Calculated properties

non-crystalline In-Ga oxide of metal composition In:Ga = 1:5, Ga atom (bonded to 3 O and 1 H; to 4 O without the defect; 1.63 Å from the defect) at an O vacancy holding one H (charge +1; as H on metal; the missing O was bonded to 1 In and 2 Ga; nearest metals Ga at 1.6 Å, Ga at 2.0 Å, In at 2.5 Å, Ga at 3.3 Å and Ga at 3.6 Å)
functional: r²SCAN
remark: such values missed their lab check; a learned potential made the glass
NQCC C_Q for Ga-71: 31.9 MHz
asymmetry ηQ of the quadrupole coupling tensor: 0.43

amorphous-phase Ga₂O₃, Ga atom (bonded to 4 O; 3.19 Å from the defect) at interstitial H (charge -1; as a hydroxyl; nearest metals Ga at 2.5 Å, Ga at 2.6 Å, Ga at 2.9 Å, Ga at 3.2 Å and Ga at 3.2 Å)
functional: r²SCAN
remark: such values missed their lab check; a learned potential made the glass; it may ionize in a larger cell; metals trap two of the electrons
NQCC C_Q for Ga-71: -15.0 MHz
asymmetry ηQ of the quadrupole coupling tensor: 0.81

amorphous In-Ga oxide (In:Ga = 1:1), Ga atom (bonded to 4 O at 1.82 to 1.94 Å), defect-free, quenched sample 8
functional: r2SCAN with semicore states
remark: such values missed their lab check; a learned potential made the glass
NQCC C_Q for Ga-71: -16.8 MHz

non-crystalline Ga-Zn oxide of metal composition Ga:Zn = 2:1, Ga atom (bonded to 4 O; 2.55 Å from the defect) at interstitial H (charge -1; as H on metal; nearest metals Ga at 1.6 Å, Ga at 2.5 Å, Ga at 2.9 Å, Ga at 3.0 Å and Ga at 3.2 Å)
functional: HSE06 on r2SCAN geometries
remark: such values missed their lab check; a learned potential made the glass; usually not the lowest form at this charge
NQCC C_Q for Ga-71: -18.3 MHz